DFT results

Task: estimate the PBEsol+SOC result for a sheet of OsO2Cl2.
Answer: E_vac − E_F 6.95 eV

Q: What does PBEsol give for the (001) face of TiNbSi4 (titanium niobium silicide) in No. 12 (14.3 Å thick)?
A: The E_vac − E_F is 4.46 eV.